DFT results

[TASK on r²SCAN geometries] bulk GaAs (F-43m) in which Y substitutes for 6.25% of the Ga (N_Y = 1.4×10²¹ cm⁻³), periodic dopants in the neutral charge state, lattice vectors of the r2SCAN-relaxed undoped host, spin-orbit effects omitted (remark: not checked against measurements): band centre of the second-lowest Y d impurity band in the conduction band above the VBM = 4.99 eV, lowest energy of the second-lowest Y d-like level lying in the conduction band, measured from the valence-band maximum = 4.53 eV, top of the next-to-lowest Y d band inside the conduction band, referenced to the VBM = 5.42 eV, fractional occupation of the second-lowest Y d level in the CB = 0.0 %, share on Y of the second-lowest Y d level in the conduction band = 32 %